Simulation summary

At the HSE06 level, the (11-20) surface of intermetallic Mg8Ag6Sn [R-3, rhombohedral] (8.0 Å film) (remark: doubtful: it includes the strain energy of another functional's geometry) shows a specific surface energy of 0.73 J/m².

According to EAM (force field), intermetallic PdCu3Au [Cm, monoclinic] has a speed of sound (shear waves, polycrystal) of 1.528 km s⁻¹ and a θD from elastic constants of 215.6 K.

According to r2SCAN+rVV10, Ti substituting for Mo in scheelite-type BaMoO4 [I41/a] (1 in 4) has a total spin magnetic moment of the cell of 2 μ_B and a maximum atom-resolved spin moment of 0.662 μ_B.

According to mBEEF, the (10-10) surface of IrAl6Si2 (iridium aluminum silicide) [P-62m, hexagonal] (5.8 Å film) (remark: doubtful: it includes the strain energy of another functional's geometry) has a specific surface energy of 0.93 J/m².

According to DD-RSH-CAM, a neutral Mo-site vacancy (V_{Mo}) (next to 3 S and 3 Se) in Mo2SSe2Te [Pmn21, orthorhombic] (24-atom cell) has a theoretical E_LUMO − E_HOMO of 0.188 eV.

At the MEAM (force field) level, intermetallic Co4Pd [P-3m1, trigonal] shows a Hill-averaged shear modulus GH of 92.32 GPa, a Hill-averaged Young's modulus of 242.8 GPa, a C11 of 333.3 GPa, a C12 of 157.8 GPa, a C13 of 151.6 GPa and a C33 of 382.1 GPa.

According to rSCAN, a neutral Sr-site vacancy (V_{Sr}) (site 2 of 2) in SrBiO3 (strontium bismuth oxide) [R3, rhombohedral] (30-atom cell, from the pure elements) (remark: doubtful: it includes the strain energy of another functional's geometry) has a formation enthalpy of 7.77 eV.

According to MS-PBEl, CaAg2SnGe (calcium silver tin germanide) [Cmcm, orthorhombic] (remark: doubtful: it includes the strain energy of another functional's geometry) has a ΔEf of -0.34 eV atom⁻¹.

According to r2SCAN, intermetallic SrCu [Pnma, orthorhombic] has a mean density of states in a window of roughly ±0.4 eV centred on EF of 0.538 states/eV per atom.

At the SOGGA level, the (11-20) surface of intermetallic NiCuAl2 [R3m, rhombohedral] (6.8 Å film) shows an electron work function of 4.21 eV.

At the HSE06 level, the (110) surface of Zr6C3O2 [C2/m, monoclinic] (9.4 Å film) shows a theoretical bandgap of 0.00 eV.

According to r2SCAN, the (001) surface of La3PAs2 [Immm] (12.9 Å film) has a mean NN distance of 2.967 Å, an extent of the slab's atomic coordinates along the surface normal of 10.74 Å and a shortest interatomic distance of 2.884 Å.

At the HISS level, the (100) surface of intermetallic Fe4Ni5 [I4/mmm, tetragonal] (15.0 Å film) shows a theoretical bandgap of 0.00 eV.

At the r2SCAN level, Zr3Ti3NbN7 (zirconium titanium niobium nitride) [R3m, rhombohedral] shows a mean density of states in a window of roughly ±0.4 eV centred on EF of 0.392 states/eV per atom.

At the r2SCAN+SOC level, a neutral Nb-site vacancy (V_{Nb}) (site 3 of 3) in intermetallic Nb7Rh [R-3m, rhombohedral] (32-atom cell) shows a mean density of states in a window of roughly ±0.4 eV centred on EF of 0.902 states/eV per atom.

According to r2SCAN, a Ce atom occupying a Nb lattice site (Ce_{Nb}) in palmierite-type Ba3Nb2O8 [R-3m, rhombohedral] (1 in 4) has a total spin magnetic moment of the cell of 1 μ_B and a maximum atom-resolved spin moment of 0.236 μ_B.